DFT results

Calculations on UHf4N6 in Cmcm with r2SCAN meta-GGA yield a largest atomic moment of 1.79 μB, a magnetisation of 0.00 T, a size of the spin polarisation at Fermi level of 0.00 % and a lead of parallel spins over the best other order of -26 meV per magnetic atom.
With r2SCAN+U, we obtain for BaNd2NiO5 in Immm (remark: 4f moments left out) a largest atomic moment of 1.62 μB, a magnetisation of 0.00 T and a lead of parallel spins over the best other order of -52 meV per magnetic atom.
With r2SCAN meta-GGA, we obtain for Gd5Te7 in C2/m (remark: the magnetic order is undecided) a largest atomic moment of 7.06 μB, a magnetisation of 0.21 T, a size of the spin polarisation at Fermi level of 4 % and a lead of parallel spins over the best other order of -8 meV per magnetic atom.
Calculations on orthorhombic SmCrO3 with r2SCAN+U (remark: 4f moments left out) yield a largest atomic moment of 2.38 μB, a magnetisation of 0.00 T and a lead of parallel spins over the best other order of -37 meV per magnetic atom.
With r2SCAN meta-GGA, we obtain for Zr6FeGa2 in P-62m a largest atomic moment of 1.37 μB, a magnetisation of 0.00 T, a size of the spin polarisation at Fermi level of 0.00 % and a lead of parallel spins over the best other order of -11 meV per magnetic atom.
Calculations on Li2FeScSi4O12 in C2 with r2SCAN+U yield a largest atomic moment of 3.99 μB, a magnetisation of 0.00 T and a lead of parallel spins over the best other order of -4 meV per magnetic atom.
With r2SCAN meta-GGA, we obtain for RbMn2Se4 in P2/m (remark: the magnetic order is undecided) a largest atomic moment of 3.74 μB, a magnetisation of 0.42 T, a size of the spin polarisation at Fermi level of 100 % and a lead of parallel spins over the best other order of 0.0 meV per magnetic atom.
With r2SCAN meta-GGA, we obtain for Ba2NpO5 in C2/c a largest atomic moment of 0.98 μB, a magnetisation of 0.00 T and a lead of parallel spins over the best other order of -2 meV per magnetic atom.
Calculations on YCu2O4 in C2/c with r2SCAN+U yield a largest atomic moment of 0.64 μB, a magnetisation of 0.00 T and a lead of parallel spins over the best other order of -2 meV per magnetic atom.
With r2SCAN meta-GGA, we obtain for V5GaC2 in Amm2 a largest atomic moment of 1.40 μB, a magnetisation of 0.00 T, a size of the spin polarisation at Fermi level of 0.00 % and a lead of parallel spins over the best other order of -67 meV per magnetic atom.
With r2SCAN meta-GGA, we obtain for Mn2Ga3 in P4/m a largest atomic moment of 3.42 μB, a magnetisation of 0.00 T, a size of the spin polarisation at Fermi level of 0.00 % and a lead of parallel spins over the best other order of -84 meV per magnetic atom.
Measurements on Fe0.5Co0.5 (alloy) find an ordered moment of 2.9 μB (for Fe, neutron diffraction). Measurements on FeCo (phase not stated) find a saturation magnetisation of 2.4 T (approximate value, 50% Co). Calculations on FeCo in Fd-3m with r2SCAN meta-GGA yield a largest atomic moment of 2.86 μB, a magnetisation of 2.40 T, a size of the spin polarisation at Fermi level of 59 % and a lead of parallel spins over the best other order of 269 meV per magnetic atom.
With r2SCAN meta-GGA, we obtain for MgWIr2 in Fm-3m a largest atomic moment of 0.61 μB, a magnetisation of 0.35 T, a size of the spin polarisation at Fermi level of 71 % and a lead of parallel spins over the best other order of 31 meV per magnetic atom.
With r2SCAN+U, we obtain for NaMn3(CO3)4 in P-1 (remark: the magnetic order is undecided) a largest atomic moment of 4.29 μB, a magnetisation of 0.23 T and a lead of parallel spins over the best other order of -7 meV per magnetic atom.
With r2SCAN+U, we obtain for ZnMnTeO6 in P42nm a largest atomic moment of 2.68 μB, a magnetisation of 0.37 T and a lead of parallel spins over the best other order of 8 meV per magnetic atom.
Calculations on Bi2CuFeO6 in P21/c with r2SCAN+U yield a largest atomic moment of 3.82 μB, a magnetisation of 0.30 T and a lead of parallel spins over the best other order of 96 meV per magnetic atom.
Calculations on NbV3O8 in Cmmm with r2SCAN+U yield a largest atomic moment of 1.42 μB, a magnetisation of 0.37 T and a lead of parallel spins over the best other order of 4 meV per magnetic atom.
Calculations on MgMnFe in Amm2 with r2SCAN meta-GGA yield a largest atomic moment of 3.46 μB, a magnetisation of 0.00 T, a size of the spin polarisation at Fermi level of 0.00 % and a lead of parallel spins over the best other order of -101 meV per magnetic atom.
With r2SCAN meta-GGA, we obtain for ErFe2B2 in I4/mmm (remark: 4f moments left out) a largest atomic moment of 1.83 μB, a magnetisation of 0.66 T, a size of the spin polarisation at Fermi level of 29 % and a lead of parallel spins over the best other order of 8 meV per magnetic atom.
Calculations on Mg3ScO4 in Cmmm with r2SCAN meta-GGA yield a largest atomic moment of 0.18 μB, a magnetisation of 0.00 T, a size of the spin polarisation at Fermi level of 0.00 % and a lead of parallel spins over the best other order of -7 meV per magnetic atom.
With r2SCAN meta-GGA, we obtain for YNi3Si2 in P6/mmm a largest atomic moment of 0.24 μB, a magnetisation of 0.11 T and a size of the spin polarisation at Fermi level of 3 %.
With HSEsol, we obtain for AlTi2O5 in Cmcm a largest atomic moment of 0.59 μB, a magnetisation of 0.00 T and a lead of parallel spins over the best other order of -7 meV per magnetic atom.
With r2SCAN meta-GGA, we obtain for Fe2Co3Ga in P-3m1 a largest atomic moment of 3.04 μB, a magnetisation of 1.71 T, a size of the spin polarisation at Fermi level of 68 % and a lead of parallel spins over the best other order of 107 meV per magnetic atom.
With r2SCAN+U+rVV10, we obtain for Ti8O13 in P-1 a largest atomic moment of 0.68 μB, a magnetisation of 0.31 T and a lead of parallel spins over the best other order of 2 meV per magnetic atom.
With r2SCAN meta-GGA, we obtain for Sc2FeSi2 in C2/m a largest atomic moment of 1.91 μB, a magnetisation of 0.00 T, a size of the spin polarisation at Fermi level of 0.00 % and a lead of parallel spins over the best other order of -70 meV per magnetic atom.
Calculations on Gd7Ir2Se2 in Imm2 with r2SCAN meta-GGA yield a largest atomic moment of 7.43 μB, a magnetisation of 0.00 T, a size of the spin polarisation at Fermi level of 0.00 % and a lead of parallel spins over the best other order of -8 meV per magnetic atom.
Calculations on Ta2Ni9Cu in P4/mmm with r2SCAN meta-GGA (remark: the magnetic order is undecided) yield a largest atomic moment of 0.31 μB, a magnetisation of 0.04 T, a size of the spin polarisation at Fermi level of 55 % and a lead of parallel spins over the best other order of 0.0 meV per magnetic atom.
Calculations on Fe2Al13 in P-1 with r2SCAN meta-GGA yield a largest atomic moment of 2.06 μB, a magnetisation of 0.00 T, a size of the spin polarisation at Fermi level of 0.00 % and a lead of parallel spins over the best other order of -20 meV per magnetic atom.
When CoMn2O4 (spinel) is measured, the saturation moment per atom is 0.014 μB (4 K). Calculations on CoMn2O4 in I41/amd with r2SCAN meta-GGA yield a largest atomic moment of 3.29 μB, a magnetisation of 0.78 T and a lead of parallel spins over the best other order of -109 meV per magnetic atom.
With r2SCAN+U, we obtain for KNiAlF6 in Imma a largest atomic moment of 1.75 μB, a magnetisation of 0.00 T and a lead of parallel spins over the best other order of -3 meV per magnetic atom.
With r2SCAN meta-GGA, we obtain for Mg2Ru3O8 in C2/m a largest atomic moment of 1.21 μB, a magnetisation of 0.00 T and a lead of parallel spins over the best other order of -29 meV per magnetic atom.
With r2SCAN meta-GGA, we obtain for Lu6PtBi2 in P-62m a largest atomic moment of 0.27 μB, a magnetisation of 0.18 T, a size of the spin polarisation at Fermi level of 9 % and a lead of parallel spins over the best other order of 4 meV per magnetic atom.